First-principles data

beta-zirconium monosilicide, under biaxial strain of +3% in the (010) plane, other dimensions fixed / HSE06 / lowest optical phonon at the zone centre (negative if imaginary): 136.3 cm⁻¹
Li3O4Re (space group #121), under 10 GPa pressure / GW (G0W0@r2SCAN) / calculated band gap: 2.00 eV
HfInZr (space group #129), (110) biaxial strain, ε = -1.2% / r²SCAN / density of states within about 0.2 eV of the Fermi level: 0.809 states/eV per atom / energy relative to the unstrained cell: 4.650 meV/atom / mean in-plane stress, positive in tension: -2.772 GPa
Al3RhTi2 (space group #156) / GGA-PBEsol / resistivity times mean free path, ρλ (in the basal plane): 14.24 10⁻¹⁶ Ω m² / Poisson's ratio (Hill average): 0.334 / longitudinal speed of sound in a polycrystal: 5.994 km/s / transverse speed of sound in a polycrystal: 2.991 km/s / elastic Debye temperature: 399.5 K